Simulation summary

| compound | system | theory | remark | thermochemical reaction threshold ΔE(0 K) [eV] |
|---|---|---|---|---|
| gas-phase dissociative electron attachment e⁻ + MeOH → CH2OH + H⁻ | parent molecule: methanol | r2SCAN-D4//ωB97X-D3(BJ) | not checked against measurements | 3.17 |
| the gas-phase dissociative ionization e⁻ + MeCH=NH → CH3CHN + H⁺ + 2 e⁻ | parent molecule: ethanimine | CCSD(T)//ωB97X-D3(BJ) | - | 17.40 |
| gas-phase dissociative electron attachment e⁻ + AlH2(NHMe) → AlH(NHMe)⁻ + H | - | ωB97M-V//ωB97X-D3(BJ) | not checked against measurements | 2.64 |
| the gas-phase dissociative electron attachment e⁻ + IrCl4 → IrCl3⁻ + Cl | - | B2GP-PLYP-D3(BJ)//ωB97X-D3(BJ) | not checked against measurements; a ground state's spin is unsure | -1.11 |